First-principles data

At the DD-PBE0 on HSE06 geometries level, a Be substitutional on Ga paired with a P substitutional on N (Be_{Ga}–P_{N}) in gallium nitride (GaN) (charge 0, spin 1/2, about Cs symmetry, nucleus: Ga with 4 N at 1.97 to 1.98 Å, 3.14 Å from the atom with the most spin) (remark: the isotropic part lacks core polarization) shows an isotropic hyperfine parameter a(⁶⁹Ga) of -15.0 MHz and a ⁶⁹Ga anisotropic hyperfine parameter b (A∥ = a + 2b) of 1.13 MHz. According to r2SCAN on HSE06 geometries, P on a lattice site paired with a lattice vacancy (P_{Ge}–V_{Ge}) in Ge (at the measured lattice, charge 0, spin 1/2, about Cs symmetry, nucleus: Ge with 4 Ge at 2.44 to 2.47 Å, 4.18 Å from the atom with the most spin, mean of 2 alike) (remark: probably depends on the cell's size; sensitive to the k-mesh; rough, as it's sensitive to the k-mesh; the isotropic part lacks core polarization) has an isotropic component of the germanium-73 hyperfine tensor of -7.61 MHz and a ⁷³Ge anisotropic hf coupling A_aniso (A∥ = A_iso + 2A_aniso) of -2.43 MHz. At the HSE06 level, Cu on B's site in BN [F-43m] (charge -1, spin 1/2, about Cs symmetry, nucleus: B with 4 N at 1.49 to 1.58 Å, 2.6 Å from the atom with the most spin) (remark: in a test radical the isotropic part was over 25% off the all-electron value) shows an isotropic component of the boron-11 hyperfine interaction of 1.58 MHz and an axial part b of the boron-11 hyperfine tensor (where A∥ = a + 2b) of 1.35 MHz. At the PBEsol ΔSCF on r2SCAN+rVV10 geometries level, an Al atom (in C2H6AlO; bonded to O and C, and to 2 O of the surface) of the adsorbed product of the step O-AlEt2* + H2O → O-AlEt(OH)* + C2H6 (earlier: AlEt3 monomer binds at O-H and loses Et as C2H6) on non-crystalline Ta2O5 carrying 4.7 OH per nm² of surface (areal coverage of 0.79 per square nanometer) (remark: not checked against measurements; one small patch, and a learned potential made the glass; the surface is metastable, as it has a lower form; the product may have lower forms) shows an Al 2p3/2 core-level shift relative to Al bonded to 3 C in gas-phase AlEt3 of -1.61 eV. According to PBEsol, layered hexagonal (held flat) GaN with Li on 12.5% of the cation sites and P on 12.5% of the cation sites (stress-free, one quasi-random Ga36Li6P6N48 cell) (remark: not checked against measurements) has a unit-cell dimension a of 3.283 Å and a cell parameter c of 4.605 Å. According to r2SCAN, a Ga atom (bonded to 5 O; 3.55 Å from the defect) at interstitial H (charge -1; as H on metal; nearest metals Zn at 1.7 Å, Zn at 1.8 Å, Ga at 3.1 Å, Zn at 3.1 Å and Ga at 3.2 Å) in amorphous In-Ga-Zn oxide (In:Ga:Zn = 3:2:1) (remark: such values missed their lab check; a learned potential made the glass; usually not the lowest form at this charge) has a nuclear quadrupole coupling constant C_Q of ⁷¹Ga of -6.2 MHz and a η (EFG) of 0.76. At the rev-vdW-DF2 level, gaseous Cd(C8H18O4)(hfac)2 (C8H18O4 has SMILES COCCOCCOCCOC) (from the crystal with space group Pna21, 4 formula units per primitive cell) shows a dipole moment of 5.54 D, a lowest harmonic frequency ω_min of 11 cm^-1 and a mean Cd-O bond length of 2.382 Å. According to HSE06, an interstitial Ru atom (Ru_{i}) in α-Al2O3 (charge 0, spin 1, about S6 symmetry, nucleus: Ru with 2 Al at 2.20 Å and 6 O at 2.22 Å, part of the defect and with the most spin) (remark: transition-metal guests' couplings missed their lab check; the ground state is unsure; the orbital term is left out, and may be large) has a smallest-magnitude principal value of the ¹⁰¹Ru hyperfine tensor of 112 MHz, a principal ¹⁰¹Ru hyperfine coupling constant (intermediate in magnitude) of 112 MHz, an A(¹⁰¹Ru) principal component of largest magnitude of 129 MHz and a core-polarization contribution to the ¹⁰¹Ru Fermi-contact hyperfine term of 21.6 MHz.